First-principles data

compound; symmetry; theory; bulk modulus [GPa]
cubic ZrMnCu4; F-43m; PET-OMat-S (machine-learned potential); 115
SrLaPt2As2; P-3m1; PET-OMat-S (machine-learned potential); 83
Hf3Ir3Co3AlIn2; Imm2; r²SCAN; 185
orthorhombic Sc2Mn2FeCo3C2; Fmmm; PBEsol; 212
orthorhombic In3GaSb4; Amm2; PET-MAD-S 1.6 (machine-learned potential); 41
Ti8Pb3SiN4; R-3m; PBEsol; 143
monoclinic BeHg4Te5; Cm; PBEsol; 44
AgZnPS2O2; C2; PBEsol; 44
tetragonal Ir3Ga2Al; P4/mmm; PBEsol; 245
cubic Mg6BiSbN; F-43m; PET-MAD-S 1.6 (machine-learned potential); 54
B1 yttrium bismuthide; -; PET-OMat-S (machine-learned potential); 51
Y3ZnGa3Ge2; P-62m; PET-OMAD-S (machine-learned potential); 74
monoclinic Ga2Al3Sb2P3; Cm; MACE-MPA-0 (machine-learned potential); 72
orthorhombic Ti5NbC2As2; Amm2; PET-MAD-S 1.6 (machine-learned potential); 153
tetragonal IrPtSn4; P4/mmm; PBEsol; 119
tetragonal Hf4IrAs; P4/mcc; PET-OMat-S (machine-learned potential); 132
tetragonal HgMgSe2; I-42d; PET-OMat-S (machine-learned potential); 43
monoclinic Pt4Ag2Se5S; Cm; PBEsol; 68
cubic ScRhCoIn; F-43m; PBEsol; 159
YSc2Hf3Ir6; Immm; PBEsol; 192
tetragonal Nb5Se2; I4/mmm; rVV10; 80
tetragonal CaY2AlO; P4/mmm; SevenNet-0 (machine-learned potential); 84
hexagonal PtAu15; P-6m2; SevenNet-0 (machine-learned potential); 141
orthorhombic Sc3ZnC; Cmcm; PET-MAD-S 1.6 (machine-learned potential); 77